Calculated properties

| Formula | Theory | d(C_ads–Ir_surf), shortest [angstrom] | Maximum C-C bond length within the adsorbate [angstrom] |
|---|---|---|---|
| cyclo[CCCH2CHCCCHCH]* on Ir(100) | rev-vdW-DF2 | 2.05 | 1.53 |